LDA on r2SCAN+rVV10 geometries run on free-standing (111) slab of polar orthorhombic (Pca21) ZrO2 with 6 cation layers, polar axis c, with 1 × (OH⁻ added on the positive face and H⁺ added on the negative face), doped with 2 La for Zr and 1 O vacancy per 46 Å² cell, dopants in the middle layers (remark: not checked against measurements; the doped film is only metastable) finished: solution energy (taking up hexagonal La2O3 and giving off monoclinic ZrO2) = 0.253 eV per La
one-shot HSE06 on r2SCAN+rVV10 orbitals and geometries run on free-standing (010) slab of polar orthorhombic (Pca21) HfO2 with 6 cation layers, polar axis c, 2×1 cell, bare, doped with 1 La for Hf and 1 interstitial H per 53 Å² cell, dopants in the outermost cation layer at the face with the higher vacuum level before doping (remark: not checked against measurements) finished: solution energy (taking up hexagonal La2O3 and H2O and giving off monoclinic HfO2) = -2.161 eV per La